With rev-vdW-DF2, we obtain for the reaction MoOBr3* → MoOBr2* + Br* on Mo/N-terminated β-Mo2N(001) a Mo-Br bond length in the transition state (breaking bond) of 3.38 angstrom, an abs(ν_imag) at the TS, rigid slab of 54 cm-1, a net Bader charge on the adsorbate in the activated complex of -1.31 e and a zero-point energy correction to the forward activation energy of -0.01 eV.
With rev-vdW-DF2, we obtain for the surface reaction MoBr4* + Si* → MoBr3* + SiBr* on the Si-terminated Mo3Si(110) surface (remark: the saddle has no imaginary mode on a rigid slab; the barrier may be too low, as DFT didn't follow the whole path) a Mo-Br bond length in the transition state (breaking bond) of 3.81 angstrom, a d(Br–Si) at the transition state for the incipient bond of 2.80 angstrom, a net Bader charge on the adsorbate in the activated complex of -0.96 e and a zero-point energy correction to the forward activation energy of -0.01 eV.
With rev-vdW-DF2, we obtain for the splitting of adsorbed MoOBr4 into adsorbed MoOBr3 and one bromine adatom on the silicon-terminated (10-11) plane of hexagonal MoSi2 (remark: the surface itself rearranges) a Mo-Br bond length in the transition state (breaking bond) of 3.28 angstrom, an abs(ν_imag) at the TS, rigid slab of 52 cm-1, a net Bader charge on the adsorbate in the activated complex of -2.40 e and a zero-point energy correction to the forward activation energy of -0.01 eV.
Calculations on *MoBr3 → *MoBr2 + *Br over Mo(111) with rev-vdW-DF2 (remark: the saddle is mainly another motion than the bond's breaking) yield a Mo-Br bond length in the transition state (breaking bond) of 2.95 angstrom, an abs(ν_imag) at the TS, rigid slab of 34 cm-1, a net Bader charge on the adsorbate in the activated complex of -1.30 e and a zero-point energy correction to the forward activation energy of 0.00 eV.